DFT results

## Mg2HgZnS4 (space group I-42m, no. 121), carriers: electrons
a model fitted to full electron-phonon transport (PBEsol, on bands fitted to HSE06's) results
best power factor with electrons, as a mean over directions, by a model fitted to full matrix elements: 3.3 μW/(cm K²)

## scheelite-type BaMoO4 (space group I41/a), carriers: electrons
a model fitted to full electron-phonon transport (PBEsol, on bands fitted to HSE06's) results
remark: not converged
best power factor with electrons, as a mean over directions, by a model fitted to full matrix elements: 2.9 μW/(cm K²)

## BeAl2SiN4 (space group I-42m, no. 121), carriers: electrons
a model fitted to full electron-phonon transport (PBEsol, on bands fitted to HSE06's) results
best power factor with electrons, as a mean over directions, by a model fitted to full matrix elements: 22 μW/(cm K²)